DFT results

Compound & Symmetry & Case & Theory & Remark & Result \\
\hline
AgCuTa2O6 & R32 & +1% uniaxial strain along [0001] & PET-OMat-S (machine-learned potential) & - & energy relative to the unstrained cell 0.602 meV/atom; uniaxial stress, positive in tension 1.640 GPa \\
Cs6OCl4 & R-3c & -1% uniaxial strain along [0001] & r²SCAN & - & energy relative to the unstrained cell 0.287 meV/atom; uniaxial stress, positive in tension -0.233 GPa \\
ordered ZnGe$_{0.5}$Si$_{0.5}$N$_2$ & Pc & biaxially strained by +2.25% in the (001) plane, cell otherwise fixed & PBEsol & doubtful & energy relative to the unstrained cell 14.90 meV/atom \\
AlAg & P-6m2 & uniaxial ε_[0001] = +2.4%, ε$_⊥$ = 0 & PBE & doubtful & energy relative to the unstrained cell 4.839 meV/atom \\
H$_2$SeO$_4$ & P2$_1$2$_1$2$_1$ & -0.5% [010] uniaxial strain & rev-vdW-DF2 & - & energy relative to the unstrained cell 0.096 meV/atom; uniaxial stress, positive in tension -0.192 GPa \\
SnNiLa$_2$O$_6$ & P2$_1$/c & biaxially strained by +1.5% in the (001) plane, cell otherwise fixed & MACE-MPA-0 (machine-learned potential) & - & energy relative to the unstrained cell 5.561 meV/atom; mean in-plane stress, positive in tension 4.326 GPa \\
θ-aluminum(III) oxide & - & under biaxial strain of +3% in the (001) plane & PBEsol & doubtful & energy relative to the unstrained cell 19.97 meV/atom \\
VNbHf$_2$O$_8$ & Cmm2 & uniaxial ε_[100] = -3%, ε$_⊥$ = 0 & PET-OMat-S (machine-learned potential) & - & energy relative to the unstrained cell 15.92 meV/atom; uniaxial stress, positive in tension -14.29 GPa \\
Fe4Co3Ni & I4/mmm & +1.2% biaxial strain in the (100) plane & EAM (force field) & - & energy relative to the unstrained cell 3.248 meV/atom; mean in-plane stress, positive in tension 3.695 GPa \\
Sb$_2$Se$_2$Te & - & isolated sheet, under an in-plane biaxial strain of +1.5% & r²SCAN & doubtful: it includes the strain energy of another functional's geometry & energy relative to the unstrained cell -1.912 meV/atom \\
ordered CdS$_{0.4}$Se$_{0.2}$Te$_{0.4}$ & R3m & -0.75% [0001] uniaxial strain & LDA & - & energy relative to the unstrained cell 0.296 meV/atom; uniaxial stress, positive in tension -0.450 GPa \\
orthorhombic disilver sulfate & Fddd & biaxially strained by -3% in the (100) plane, cell otherwise fixed & PET-OMAD-S+D3(BJ) (machine-learned potential) & - & energy relative to the unstrained cell 15.52 meV/atom; mean in-plane stress, positive in tension -6.993 GPa \\
BiSbSeTe$_2$ & R3m & +2.4% [0001] uniaxial strain & LDA & - & energy relative to the unstrained cell 1.737 meV/atom; uniaxial stress, positive in tension 0.718 GPa \\
high quartz (silicon(IV) oxide) & - & biaxially strained by +3% in the (10-10) plane, cell otherwise fixed & PBEsol & - & energy relative to the unstrained cell 22.59 meV/atom; mean in-plane stress, positive in tension 8.679 GPa \\
CdZnO2 & Cm & +1.5% biaxial strain in the (001) plane & CHGNet 0.3.0 (machine-learned potential) & - & energy relative to the unstrained cell 2.186 meV/atom; mean in-plane stress, positive in tension 1.616 GPa \\
antifluorite disodium selenide & - & +1% [001] uniaxial strain & LDA & - & energy relative to the unstrained cell 0.318 meV/atom; uniaxial stress, positive in tension 0.414 GPa \\